amorphous InGaZnO4 of low density (4.75 g/cm³), In atom (bonded to 5 O; 3.81 Å from the defect) at an O vacancy (charge +2; the missing O was bonded to 3 In and 1 Ga; nearest metals In at 2.4 Å, In at 2.6 Å, Ga at 2.7 Å, In at 3.0 Å and Zn at 3.6 Å)
functional: r²SCAN
remark: not checked against measurements; a learned potential made the glass; the structure isn't a minimum in HSE06; includes a lasting rearrangement of the glass; without the cell's charged background, about 0.2 eV higher per unit of positive charge; with the core hole its sign may differ
initial-state In 1s binding-energy shift (relative to its element's mean in the defect-free film): 0.38 eV
initial-state In 1s binding-energy shift (relative to the same atom without the defect): 0.37 eV